DFT results

HSE06 predicts that SnTi2O (Cmmm) has a lowest optical phonon at the zone centre (negative if imaginary) of 94.29 cm⁻¹.
r2SCAN gives Cd₃Mg₂S₃Se₂ (R3m) ((0001) in-plane biaxial strain of -1.5%) a lowest optical phonon at the zone centre (negative if imaginary) of 25.59 cm⁻¹.
r2SCAN predicts that AsCaCdSbSr (Cmc2₁) ([100] axis strained uniaxially by +2%) has a lowest optical phonon at the zone centre (negative if imaginary) of 49.73 cm⁻¹.
HSE06 gives ordered In₀.₂₅Ga₀.₇₅As (I-42m) (at 1.5 GPa) a lowest optical phonon at the zone centre (negative if imaginary) of 70.51 cm⁻¹.
SevenNet-0 (machine-learned potential) gives Be₃CdS₄ (R3m) (at 0.5 GPa) a lowest optical phonon at the zone centre (negative if imaginary) of 55.10 cm⁻¹.
PET-MAD-S 1.6 (machine-learned potential) gives BaBiHgK (F-43m) a lowest optical phonon at the zone centre (negative if imaginary) of 33.46 cm⁻¹.
MACE-MPA-0 (machine-learned potential) gives AuBaO₂ (P6₃/mmc) (+2.25% shear deformation between [0001] and [11-20]) a lowest optical phonon at the zone centre (negative if imaginary) of 27.50 cm⁻¹.
HSE06 predicts that CaLi₂Se₄Si (I-4) has a lowest optical phonon at the zone centre (negative if imaginary) of 58.86 cm⁻¹.
Experiment gives MgS (Fm-3m) a refractive index of 2.271 (at 589 nm, 298 K). Experiment gives MgS (rock-salt, Fm-3m) an electronic permittivity of 5.11. r2SCAN+D3(BJ)-ATM gives MgS (R3m) a lowest optical phonon at the zone centre (negative if imaginary) of 78.30 cm⁻¹, a mean electronic relative permittivity of 3.764, a long-wavelength refractive index (mean over directions) of 1.940 and a birefringence (extraordinary less ordinary index) of 0.015.
rev-vdW-DF2 predicts that ordered Ge₀.₅Si₀.₅C (P-6m2) ([11-20] axis strained uniaxially by +1%) has a lowest optical phonon at the zone centre (negative if imaginary) of 41.29 cm⁻¹.
PBEsol predicts that CuMo₄Pt₃ (Cmm2) has a lowest optical phonon at the zone centre (negative if imaginary) of 99.70 cm⁻¹, an electron-phonon coupling constant λ of 0.380 and an electrons' mean free path at 300 K of 5.361 nm.
PET-OMAD-S (machine-learned potential) gives GeSiSn (C2/m) ((100) in-plane biaxial strain of -0.8%) a lowest optical phonon at the zone centre (negative if imaginary) of 50.66 cm⁻¹.
r2SCAN predicts that CdMg₄S₄Se (I-4m2) ((110) in-plane biaxial strain of -3%) has a lowest optical phonon at the zone centre (negative if imaginary) of 52.19 cm⁻¹, a mean electronic relative permittivity of 4.183 and a long-wavelength refractive index (mean over directions) of 2.045.
SevenNet-0 (machine-learned potential) gives Al₂BiLaO₆ (Imm2) ([100] axis strained uniaxially by +3%) a lowest optical phonon at the zone centre (negative if imaginary) of -37.13 cm⁻¹.
PBEsol predicts that SrZnGaN (P4/nmm) has a lowest optical phonon at the zone centre (negative if imaginary) of 77.60 cm⁻¹, a resistivity from phonons at 300 K (in the basal plane) of 10.56 μΩ cm, a resistivity from phonons at 300 K (along c) of 67.70 μΩ cm, an electron-phonon coupling constant λ of 0.390 and an electrons' mean free path at 300 K of 10.88 nm.
r2SCAN predicts that CoSi₂WZr (I-4m2) ((110) in-plane biaxial strain of -1.5%) has a lowest optical phonon at the zone centre (negative if imaginary) of 122.7 cm⁻¹.
PBEsol gives K₂MgTe₂ (Ibam) (cell parameters taken from K₂CdTe₂) a lowest optical phonon at the zone centre (negative if imaginary) of 43.79 cm⁻¹, a mean electronic relative permittivity of 4.366 and a long-wavelength refractive index (mean over directions) of 2.089.
CHGNet 0.3.0 (machine-learned potential) predicts that HgW₈ (I4/mmm) has a lowest optical phonon at the zone centre (negative if imaginary) of 48.16 cm⁻¹.
PBEsol predicts that CuGaZr₄ (I422) has a lowest optical phonon at the zone centre (negative if imaginary) of 91.27 cm⁻¹, a resistivity from phonons at 300 K (in the basal plane) of 115.6 μΩ cm, a resistivity from phonons at 300 K (along c) of 72.47 μΩ cm, an electron-phonon coupling constant λ of 0.607 and an electrons' mean free path at 300 K of 2.323 nm.
LDA predicts that Mn₂NbV (Fm-3m) has a lowest optical phonon at the zone centre (negative if imaginary) of 241.9 cm⁻¹.
r2SCAN predicts that scheelite-type GeO₄Zr has a lowest optical phonon at the zone centre (negative if imaginary) of 169.3 cm⁻¹, a mean electronic relative permittivity of 4.529, a long-wavelength refractive index (mean over directions) of 2.128 and a birefringence (extraordinary less ordinary index) of -0.058.
Hartree-Fock+SOC predicts that Ca2BiSbO6 (C2/m) (on the lattice of Ca2InSbO6) has a lowest optical phonon at the zone centre (negative if imaginary) of 10.07 cm⁻¹.
SevenNet-l3i5 (machine-learned potential) gives perovskite AlCTi₃ a lowest optical phonon at the zone centre (negative if imaginary) of 179.2 cm⁻¹.
As measured, Cu2S (phase not stated) has a thermal conductivity of 0.00418 W/(cm K), or 0.418 W/(m K) (293.2 K, electrical conductivity 370 S/cm) and a thermal conductivity of 0.00418 W/(cm K) (293.2 K). r2SCAN gives tetragonal chalcocite (Cu₂S) a lowest optical phonon at the zone centre (negative if imaginary) of 51.35 cm⁻¹, a mean lattice thermal conductivity at 300 K of 1.096 W/(m K), a lattice thermal conductivity across the c axis at 300 K of 1.207 W/(m K), a lattice thermal conductivity along the c axis at 300 K of 0.875 W/(m K) and a mean lattice thermal conductivity at 300 K with a single isotope of each element of 1.097 W/(m K).